DFT results

crystal & space group & system & theory & remark & result & lab value \\
\hline
CSe & Pnma & at 1 GPa & HSE06+D3 & - & directionally averaged hole effective mass (harmonic mean) 2.267 m₀ & - \\
InF3 (indium fluoride) & R-3c & +1.5% biaxial strain in the (0001) plane, other dimensions held & GGA-PBEsol & - & softest optical mode frequency at q = 0 (negative if unstable) 100.1 cm⁻¹; ⟨ε∞⟩ 2.310; long-wavelength index of refraction (isotropic average) 1.520; birefringence Δn (ne − no) 0.015 & unstrained InF3 (R-3c): refractive index = 1.453 (at 589 nm) \\
Rh2ScYbTe2 & P-4m2 & - & GGA-PBEsol & doubtful: two programs disagree under PBEsol & near-Fermi-level density of states (DOS, window half-width ≈ 0.2 eV) 0.570 states/eV per atom & - \\
ScAg3As2O8 & C2/m & +0.8% biaxial strain in the (100) plane & MACE-MPA-0 (machine-learned potential) & - & strain energy 0.587 meV atom⁻¹; mean biaxial stress (tension positive) 0.823 GPa & - \\
Pd3Mn3Fe & P1 & - & DFT-LDA & - & near-Fermi-level density of states (DOS, window half-width ≈ 0.4 eV) 1.071 states/eV per atom; largest local magnetic moment (spin contribution) 3.480 Bohr magnetons & - \\
ZrAl2BaO6 & P21/c & at 2.5 GPa & vdW-DF-C09 & - & directionally averaged hole effective mass (harmonic mean) 1.425 m₀ & - \\
CuSiO3 & R-3 & - & GGA-PBEsol & - & net magnetic moment μ 0.20 μB/atom & - \\
Fe2RuCr & P4/mmm & +2.4% uniaxial strain along [110] & BEEF-vdW & doubtful & near-Fermi-level density of states (DOS, window half-width ≈ 0.2 eV) 1.205 states/eV per atom; mean Fermi velocity ⟨vF⟩ 3.046 10⁵ m/s; electron spin polarization in an energy window around EF -26.24 %; largest local magnetic moment (spin contribution) 2.224 Bohr magnetons; strain energy 5.063 meV atom⁻¹; axial stress under uniaxial loading (tensile positive) 5.255 GPa & - \\
CsCl-type CoSi & Pm-3m & spins ferromagnetic & HSE06 hybrid DFT & - & calculated bandgap 0.00 eV & - \\
BiTiSr2S6 & R-3 & - & r2SCAN meta-GGA & - & average volume per atom 24.6 Å3/atom & - \\
Cu4LaBa3 & P4/mmm & on the lattice of Ba3LaAu4 & HSE06 hybrid DFT & - & calculated bandgap 0.00 eV & - \\
CuCd2GaS4 & Pmn21 & - & PET-OMat-S (machine-learned potential) & - & ΔEf -0.60 eV per atom & - \\
triclinic niobium trisulfide & - & +0.8% biaxial strain in the (001) plane & HSE06+D3 & - & average volume per atom 19.3 Å3/atom & - \\
Ni3Fe7 & C2/m & +1% uniaxial strain along [001] & EAM (force field) & - & average volume per atom 10.6 Å3/atom & - \\
CsAsO2 (cesium metaarsenite) & P3121 & - & DFT-LDA & without LO-TO splitting & ω_max(Γ) 745 cm⁻¹ & - \\
MnPtSe3S & Pm & spins parallel & DFT-LDA & - & net magnetic moment μ 0.43 μB/atom & - \\